| crystal | space group | system | functional | remark | result |
|---|---|---|---|---|---|
| α-SnO | P4/nmm | Pt on Sn's site | DFT-HSE06 | - | distance from the Pt atom to its nearest neighbour, O (charge 0) 2.00 Å; displacement of the Pt atom from the lattice site (charge 0) 0.94 Å |
| wurtzite zinc(II) oxide | - | Pt_Zn defect | DD-RSH-CAM | - | distance from the Pt atom to its nearest neighbour, O (charge +3) 1.87 Å; displacement of the Pt atom from the lattice site (charge +3) 0.32 Å; distance from the Pt atom to its nearest neighbour, O (charge +2) 1.98 Å; displacement of the Pt atom from the lattice site (charge +2) 0.28 Å; distance from the Pt atom to its nearest neighbour, O (charge +1) 2.02 Å; displacement of the Pt atom from the lattice site (charge +1) 0.42 Å |
| cubic indium sesquioxide | - | Pt_In defect, site 8a, first coordination shell 6 × O, average site–O distance 2.18 Å | DFT-r2SCAN | this charge state isn't settled | distance from the Pt atom to its nearest neighbour, O (charge +2) 2.01 Å; displacement of the Pt atom from the lattice site (charge +2) 0.00 Å; distance from the Pt atom to its nearest neighbour, O (charge +1) 2.04 Å; displacement of the Pt atom from the lattice site (charge +1) 0.01 Å |
| B-tantalum(V) oxide | - | Pt_i defect | DFT-r2SCAN | - | distance from the Pt atom to its nearest neighbour, O (charge +6) 1.92 Å; distance from the Pt atom to its nearest neighbour, O (charge +5) 1.93 Å; distance from the Pt atom to its nearest neighbour, O (charge +4) 1.98 Å; distance from the Pt atom to its nearest neighbour, O (charge +2) 1.98 Å; distance from the Pt atom to its nearest neighbour, O (charge 0) 1.97 Å |
| monoclinic zirconium oxide | P21/c | Pt_i defect | DFT-HSE06 | this charge state isn't settled | distance from the Pt atom to its nearest neighbour, O (charge +4) 1.96 Å; distance from the Pt atom to its nearest neighbour, O (charge +2) 1.99 Å; distance from the Pt atom to its nearest neighbour, O (charge 0) 1.97 Å |